Compound	Symmetry	Case	Theory	Remark	Result
α-Ni₂P₂O₇	P2₁/c	-	r2SCAN+U	the magnetic order is undecided	magnetic moment per atom 0.09 μB/atom
K₂SnO₃	Pnma	(0 1 0)-oriented surface	r²SCAN	-	surface energy per unit area 0.47 J/m2
Li8Mn3Ge4O15	Cm	-	r2SCAN+U	-	magnetic moment per atom 0.00 μB/atom
VCu	P21/m	-	GGA-PBEsol	-	volume 12.1 Å³/atom